Simulation summary

Task: estimate the r²SCAN result for a 2D slab of Ga$_6$Te$_3$Se$_2$S (remark: doubtful: the cell and its end members may not have kept one structure).
Answer: energy of mixing from Ga2TeSe and Ga2TeS as such sheets -1.840 meV/atom